Compound	Symmetry	System	Theory	Remark	Result
a-In–Ga–Zn–O (14.3 at.% In, 14.3 at.% Ga, 14.3 at.% Zn and 57.1 at.% O)	-	Cu_In, site average	HSE06	this method failed its lab check; a learned potential made the glass; often metastable	trap level Et − Ev (−/2−) 3.60 eV; trap depth Ec − Et (−/2−) -0.91 eV
BSe₃Tl₃	P2₁/m	Si_B	HSE06	further charges may be stable	trap level Et − Ev (+/−) 0.74 eV; trap depth Ec − Et (+/−) 0.49 eV
AgAsO₄Zn	I4̄	Mn_Zn	r2SCAN with HSE06 band edges	-	trap level Et − Ev (+/0) 0.99 eV
periclase (magnesium monoxide)	-	Cuᵢ	HSE06	further charges may be stable	trap level Et − Ev (2+/+) 1.00 eV; trap depth Ec − Et (2+/+) 5.54 eV
HfZr3O8	P1	Nb on Hf's site	r2SCAN with HSE06 band edges	-	trap level Et − Ev (+/0) 3.98 eV; trap depth Ec − Et (+/0) 1.55 eV; trap depth Ec − Et (0/−) 1.19 eV
YSbS3	P21/m	S vacancy, site 2e at 0.46 0.25 0.33	DD-RSH-CAM	-	trap level Et − Ev (2+/0) 0.82 eV; trap depth Ec − Et (2+/0) 0.65 eV
rutile tin(IV) oxide	P4₂/mnm	F_O	HSE06	further charges may be stable	trap level Et − Ev (+/0) 2.81 eV
ordered BeSn₀.₅Si₀.₅As₂	I4̄	V_Si	HSE06	further charges may be stable	trap level Et − Ev (+/0) 0.05 eV; trap depth Ec − Et (+/0) 1.26 eV
K₃N₁₁P₆	P4₁32	Cuᵢ	HSE06	-	trap level Et − Ev (+/−) 3.79 eV; trap depth Ec − Et (+/−) 1.60 eV
Mg2NbN3	C2/c	Nb on Mg's site	r2SCAN with HSE06 band edges	further charges may be stable	trap level Et − Ev (3+/2+) 1.65 eV; trap depth Ec − Et (3+/2+) 0.66 eV
barium hydride nitride (Ba₂NH)	R3̄m	O_N	r2SCAN with HSE06 band edges	further charges may be stable	trap level Et − Ev (+/0) 1.98 eV
SnNb2O6	C2/c	Sn on Nb's site	r2SCAN with HSE06 band edges	further charges may be stable	trap level Et − Ev (0/−) 0.41 eV; trap depth Ec − Et (0/−) 2.10 eV
Y3InO6	R-3	interstitial O	r2SCAN with HSE06 band edges	-	trap level Et − Ev (2+/+) 0.09 eV
CeHf₃O₈	P1̄	Oᵢ	r2SCAN with HSE06 band edges	-	trap level Et − Ev (2+/+) 0.69 eV
Hg2GeO4	Fddd	V on Ge's site	r2SCAN+rVV10 with HSE06 band edges	-	trap level Et − Ev (+/0) 2.24 eV
KLi₄NbO₅	P1̄	W_Nb	r2SCAN with HSE06 band edges	-	trap level Et − Ev (+/0) 4.17 eV; trap depth Ec − Et (+/0) 1.42 eV; trap level Et − Ev (0/−) 5.06 eV; trap depth Ec − Et (0/−) 0.53 eV
alpha-TiNBr	Pmmn	N vacancy	HSE06	further charges may be stable	trap level Et − Ev (3+/2+) 1.14 eV; trap depth Ec − Et (3+/2+) 0.46 eV; trap level Et − Ev (2+/+) 1.23 eV; trap depth Ec − Et (2+/+) 0.37 eV; trap level Et − Ev (+/0) 1.59 eV; trap depth Ec − Et (+/0) 0.01 eV
AlPSi	P3m1	Hᵢ	HSE06	-	trap level Et − Ev (+/−) 1.16 eV; trap depth Ec − Et (+/−) 0.49 eV
zincite (zinc monoxide)	-	Ti_Zn	r2SCAN with HSE06 band edges	further charges may be stable	trap level Et − Ev (+/0) 2.49 eV
TiO2(B)	C2/m	interstitial O	r2SCAN with HSE06 band edges	-	trap level Et − Ev (3+/2+) 0.91 eV
alpha-divanadium pentoxide	Pmmn	native vanadium interstitial	r2SCAN+rVV10 with HSE06 band edges	-	trap level Et − Ev (5+/3+) 1.57 eV; trap depth Ec − Et (5+/3+) 1.69 eV
octalithium plumbate (Li₈PbO₆)	R3̄	Pbᵢ	r2SCAN with HSE06 band edges	-	trap level Et − Ev (4+/2+) 1.74 eV; trap depth Ec − Et (4+/2+) 2.35 eV
diiridium trisulfide (Ir₂S₃)	Pbcn	P_S, crystallographic site 4c, frac. coords. [0, 0.55, 0.25]	HSE06	-	trap level Et − Ev (0/−) 0.04 eV; trap depth Ec − Et (0/−) 1.74 eV
magnesium ditantalate (MgTa₂O₆)	Pbcn	W_Ta	r2SCAN with HSE06 band edges	-	trap level Et − Ev (2−/3−) 5.40 eV; trap depth Ec − Et (2−/3−) 0.36 eV